In the lab, MoB (α, I41/amd) shows a density of 8.65 g/cm³. According to r²SCAN, MoB (molybdenum monoboride) (space group No. 187) has a ρ_calc of 7.81 g cm⁻³, a cohesive energy E_c of 5.82 eV atom⁻¹ and a D(E_F) of 0.853 per eV per atom.

According to r²SCAN+U, Ti3Tc2O10 (space group No. 109) has a ρ_calc of 5.16 g cm⁻³ and a decomposition energy (negative if stable) of 10 meV/atom.

At the r²SCAN level, Mo9Ge7 (space group I-42m) (no spin) shows a ρ_calc of 9.46 g cm⁻³, a cohesive energy E_c of 4.86 eV atom⁻¹ and a D(E_F) of 0.648 per eV per atom.

As measured, Al2SiO5 (phase not stated) has a formation enthalpy of -2590.3 kJ/mol (298 K). According to r²SCAN, Al2SiO5 (space group No. 9) has a ΔE_f of -3.12 eV atom⁻¹.

According to r²SCAN+rVV10, CsBi5Fe6O17 (space group No. 5) has a noncollinear (NCL) energy gain ΔE vs. the lowest collinear (CL) state of 4.1 meV per magnetic atom, an energy lowering due to spin noncollinearity with the structure frozen of 2.9 meV per magnetic atom, a noncoplanar energy gain ΔE vs. the lowest collinear or coplanar spin arrangement of 0.0 meV per magnetic atom, a stabilization energy of the most stable spin configuration found, collinear or not, relative to the trial's own configuration of 4.1 meV per magnetic atom, an angle between the closest noncollinear magnetic moments of 157 degrees and a net magnetization per magnetic atom after relaxation of the spin directions of 0.00 Bohr magnetons.

According to r²SCAN, Ru3Ge (space group No. 62) has a ρ_calc of 11.29 g cm⁻³, a decomposition energy (negative if stable) of 226 meV/atom, a cohesive energy E_c of 5.60 eV atom⁻¹ and a D(E_F) of 0.96 per eV per atom.

At the PBEsol+DMFT at 600 K with a fixed double counting, paramagnetic level, Sc2VCr2Ge4 (space group No. 62) (double counting: fixed, bands: pbesol, kelvin: 600) shows an energy gap from paramagnetic DMFT of 0.0 eV, a DMFT mass enhancement 1/Z of 2.04, a DMFT electronic specific heat coefficient per formula unit of 28.6 mJ/(mol K²), a largest long-lived local moment of the paramagnet along a single axis from dynamical mean-field theory of 1.26 Bohr magnetons and a max. local √⟨m_z²⟩ (DMFT) of 2.49 Bohr magnetons.

At the G0W0@r²SCAN level, KHf2V3O12 (space group R-3c) shows a calculated E_g,dir − E_g (G0W0, no excitonic effects) of 0.17 eV.

At the r²SCAN+rVV10 level, a (001) slab of Zn2SbAs (space group No. 19) shows a surface energy σ of 0.57 J m⁻².

According to r²SCAN, MnGaB (space group No. 139) has a site magnetic moment (max.) of 2.15 Bohr magnetons, a saturation magnetic polarisation J_s of 0.00 T, an absolute DOS spin polarization at E_F of 0.00 % and a min(E_non-FM) − E_FM of -44 meV per magnetic atom.

At the HSE06 fit to orders level, CrV3O8 (space group No. 5) (transition: Curie) shows a MFA Curie temperature from a fit to magnetic orderings calculated with HSE06 of 131 K, a Curie–Weiss temperature Θ_CW from a spin-model fit to HSE06 energies of magnetic orders of 93 K, a magnon bandwidth W from a fit to HSE06 energies of magnetic configurations of 80 meV and a HSE06 spin wave stiffness coefficient from exchange constants fitted to spin configurations of 67 meV Å².

At the r²SCAN+U level, V2MoO5 (space group No. 15) shows a net magnetization of 0.75 μ_B/atom.

According to PBEsol against the same structure relaxed again, AlPO4 (aluminium orthophosphate) (space group No. 87) (compare: structure) has a PBEsol energy above the lower-energy polymorph reported for this attempt of 273 meV/atom.

At the r²SCAN level, ZnBeWMoN4 (space group No. 160) shows a net magnetization of 0.00 μ_B/atom.

According to HSE, Rb3Al2(NO2)F10 (space group Pmm2) has a calculated E_g of 3.75 eV.

According to GGA-PBEsol, the (001) surface of Ac2CoN2 (space group I4/mmm) has an electron work function of 2.96 eV.